DFT results

- amorphous Ga-Zn oxide (Ga:Zn = 1:2), O atom (bonded to 1 Ga and 3 Zn; 3.25 Å from the defect) at interstitial H (charge +1; as a hydroxyl; nearest metals Zn at 2.2 Å, Ga at 2.5 Å, Zn at 2.5 Å, Zn at 2.9 Å and Ga at 3.0 Å): r2SCAN meta-GGA (remark: not checked against measurements; a learned potential made the glass; without the cell's charged background, about 0.2 eV higher per unit of positive charge; with the core hole its sign may differ) initial-state O 1s binding-energy shift (relative to its element's mean in the defect-free film) 0.19 eV, initial-state O 1s binding-energy shift (relative to the same atom without the defect) 0.56 eV
- beta-silicon nitride, Au interstitial (Au$_{i}$), 1×10²⁰ cm⁻³ of defects in the +1 charge state, neglecting phonon-carrier scattering: HSE06 (partly with r2SCAN force constants) + T-matrix and Boltzmann transport (remark: the same calculation in r2SCAN missed its lab check on dopants that give free carriers; the defect's scattering is probably a little low; this method makes the pure crystal's conductivity far too high) lattice thermal conductivity at 300 K (perpendicular to c) 76.1 W/(m K), lattice thermal conductivity at 300 K (along c) 200 W/(m K)
- gas-phase reaction MoCp2 + SiH(OSiH3)3 → MoH(Si(OSiH3)3)Cp2, second reactant: a molecular model of a hydride; surface modeled: silica: ωB97X-D3(BJ) activation entropy at 298 K and 1 bar (from separated reactants, triplet path) -203.9 J/(mol K), zero-point contribution to the activation enthalpy (from separated reactants, triplet path) 6.8 kJ/mol
- amorphous In-Ga oxide (In:Ga = 1:5), O atom (bonded to 4 Ga; to 3 Ga without the defect; 4.00 Å from the defect) at an O vacancy with one H 3.2 Å away (charge -1; as H on metal; the missing O was bonded to 3 Ga; the metals nearest to the vacant site are Ga at 1.6 Å, In at 1.8 Å, Ga at 2.1 Å, Ga at 3.1 Å and Ga at 3.4 Å): r2SCAN meta-GGA (remark: not checked against measurements; a learned potential made the glass; metals trap two of the electrons, and in HSE06 such forms are almost never as stable as charge +1; without the cell's charged background, about 0.2 eV higher per unit of positive charge; with the core hole its sign may differ) initial-state O 1s binding-energy shift (relative to its element's mean in the defect-free film) 0.41 eV, initial-state O 1s binding-energy shift (relative to the same atom without the defect) 0.51 eV
- O vacancy in the vicinity of the a-SiO$_2$/a-La$_2$O$_3$ interface, site in the amorphous La$_2$O$_3$ film, 4.9 Å off interface 1, CN = 4 (La): r2SCAN meta-GGA (remark: one site in one model; the glass itself may hold the carrier; includes a wider rearrangement of the stack; not converged with the cell's size; the same calculation in HSE06 missed its lab check) transition level above valence band of amorphous La2O3 (+1/0) 3.18 eV
- Ge_3≡Ge• + NH$_2$ near the GeO$_2$/Ge(001) interface, 1.4 Å on the germanium side of interface no. 2: HSE06 hybrid DFT (remark: one site in one model; the site was built around H, so may be tight; a lower structure may be missing; the passivant also bonds to other atoms; its depth differs with its charge; not checked against measurements) passivation reaction energy (negative if exothermic) exchanging atoms with N2 molecules and H2 molecules (Fermi level at mid-gap of Ge) -1.16 eV, passivation reaction energy (negative if exothermic) from NH3, releasing 1/2 H2 (Fermi level at mid-gap of Ge) -0.05 eV
- near-interfacial C DB (three back bonds to Si) with added O in a stack of SiO$_2$ on {0001}-oriented 4H-SiC, 4H-SiC(000$\bar{1}$) C-face/SiO$_2$, interface no. 2, 1.0 Å on the semiconductor side: HSE06 hybrid DFT (remark: one site in one model) net spin moment (charge state +1) 2 μB, length of the O atom's shortest bond, to C (charge state +1) 1.249 Å, intrinsic atomic orbital (IAO) charge of the O atom (charge state +1) -0.22 e, largest Hirshfeld spin of one atom, on O (charge state +1) 0.75 μB
- a Si dangling bond (backed by one Ge, one O and one Si) with added OH near the interface of SiO2 on Si0.5Ge0.5(001) strained to Si, 0.7 Å into the Si0.5Ge0.5 from interface 2: HISS (remark: one site in one model; shallow levels aren't counted; a lower structure may be missing) stable charge across the gap of Si0.5Ge0.5 0.00 e
- reaction Ru(C2H5)Cp(CO)2* → Ru(C2H5)Cp(CO)* + CO* on Ru(10-15) precovered with 4.1 C2H5 per nm², supercell area of 1.69 nm²: r2SCAN+rVV10//rev-vdW-DF2 (remark: the same calculation in rev-vdW-DF2 missed its lab check on clean surfaces' barriers; any barrier to entering the layer is left out) energy of the transition state relative to the gas-phase reactant -2.28 eV
- amorphous In-Zn mixed oxide with a molar In-to-Zn ratio of 1:3, Zn atom (bonded to 4 O; 2.97 Å from the defect) at an O vacancy (charge +2; the missing O was bonded to 2 In and 1 Zn; nearest metals In at 2.4 Å, In at 2.4 Å, Zn at 2.7 Å, Zn at 3.0 Å and Zn at 3.4 Å): HSE06 on r2SCAN geometries (remark: such values missed their lab check; a learned potential made the glass) quadrupole coupling C_Q of ⁶⁷Zn 46.7 MHz
- bare RuAl(110), ordered monolayer of the carboxylic acid C7H5F9O2 (R-COOH → RCOO* + ½ H2, R = 1H,1H,2H,2H-perfluorohexyl), 2.66 molecules per nm², 1 per cell: optB88-vdW on rev-vdW-DF2 geometries (remark: this kind of calculation missed its lab check; r2SCAN+rVV10's magnetism here may be an artefact; such changes were mostly too negative; noisy by about 0.05 eV) change in work function on coating -0.75 eV
- CH$_3$CHOH(ads) → CH$_3$CHO(ads) + H(ads) on the Ni(111) surface: r2SCAN+rVV10//rev-vdW-DF2 (remark: the same calculation in rev-vdW-DF2 missed its lab check) activation barrier from the adsorbed reactant 0.80 eV
- polar o-ZrO$_2$ co-doped on the cation sublattice with Al (3.12%) and V (3.12%), 0 GPa, Zr$_{30}$AlVO$_{64}$ quasirandom supercell, single configuration, single domain, 1-axis on the long axis, 3-axis on the polarization vector as defined from cubic fluorite: r2SCAN+rVV10 (remark: not checked against measurements) piezoelectric constant e33 -1.85 C/m², piezoelectric constant e31 -2.40 C/m², piezoelectric constant e32 -2.13 C/m², piezoelectric constant e15 -0.46 C/m², piezoelectric constant e24 0.98 C/m²
- theta-aluminum oxide, N-vacancy pair (N$_{O}$–V$_{Al}$), charge -1, spin 1/2, on the Al site with 4 O at a mean 1.77 Å and the O site with 3 Al at a mean 1.79 Å, about C1 symmetry, nucleus: N with 1 O at 1.35 Å and 2 Al at 1.89 to 2.02 Å, part of the defect and with the most spin: HSE06 hybrid DFT (remark: this charge is never the stable one) net p spin on the atom (in its PAW sphere) 0.387 electrons
- OH-terminated α-cristobalite SiO$_2$(101) with 4.9 OH nm⁻² as single silanols, reaction O-AlEt2* + H2 → O-AlHEt* + C2H6 (co-reactant's ligand exchange; following O-H* + AlEt3 → O-AlEt2* + C2H6; the grafted Al is bonded to one O and one OH of the surface), cell area 1.63 nm²: r2SCAN+rVV10 zero-point correction to the activation barrier (from the adsorbed state) 0.05 eV, zero-point correction to the transition-state energy (relative to the separated reactants) 0.09 eV, zero-point correction to the adsorption energy before reaction 0.03 eV, zero-point correction to the reaction energy (from the separated reactants to the separated products) 0.20 eV
- reaction Hf(CpH)Cl* → Hf(CpH)* + Cl* on Hf/N-terminated HfN(100): r2SCAN+rVV10//rev-vdW-DF2 (remark: the same calculation in rev-vdW-DF2 missed its lab check) activation barrier from the adsorbed reactant 0.96 eV